Calculated properties

| Crystal | System | Method | Shortest Si–Ir interatomic distance [Å] | net Bader charge of the Si solute atom [e] | Extra boundary-normal displacement of the grains compared with the clean boundary (positive = expansion) [Å] |
|---|---|---|---|---|---|
| silicon at a coherent Σ3 (111)[1-10] twin boundary in face-centered cubic iridium | replacing Ir, 5.21 solute atoms per nm² | r2SCAN | 2.64 | 1.01 | -0.07 |